{"formula": "aqueous species Ru(C₄H₅O₄)(OH)(H₂O)₄⁺", "case": "octahedral, doublet, ligand bound by 1 carboxyl O, protonated at carboxyl O; ligand, in any protonation state: succinate", "xc": "B3LYP-D4/C-PCM with no outer waters", "bond length from Ru to the ligand's carboxyl O [Å]": 2.048, "bond length from Ru to hydroxide [Å]": 1.924, "shortest bond length from Ru to water [Å]": 2.057, "longest bond length from Ru to water [Å]": 2.133}
{"formula": "aqueous species Ru(C₂H₂O₂S)(H₂O)₄⁺", "case": "octahedral, doublet, ligand bound by 1 carboxyl O and 1 thiol S; ligand, in any protonation state: thioglycolate", "xc": "B3LYP-D4/C-PCM with no outer waters", "bond length from Ru to the ligand's carboxyl O [Å]": 2.037, "bond length from Ru to the ligand's thiol S [Å]": 2.223, "shortest bond length from Ru to water [Å]": 2.089, "longest bond length from Ru to water [Å]": 2.195}